Simulation summary

formula	system	theory	remark	result
amorphous ZrO2 with one added Zn atom	charge state +2, averaged over the lowest-energy site in each cell	r²SCAN	a learned potential made the glass	Bader charge of Zn 1.33 e; net spin moment 0 μB
amorphous InGaZnO_x (In/Ga/Zn molar ratio 4/2/3)	O atom (bonded to 3 In and 1 Zn at 1.94 to 2.35 Å), sample 6, generated by quenching, no defect introduced	r²SCAN	such values missed their lab check; a learned potential made the glass	quadrupole coupling C_Q of ¹⁷O 1.04 MHz; field-gradient asymmetry η 0.51